Simulation summary

Q: What does r²SCAN give for neutral Se_Pb (site 4 of 4) in Pb7S4Se3 (#12) (42-atom cell, from the pure elements)?
A: The E_form is 2.52 eV.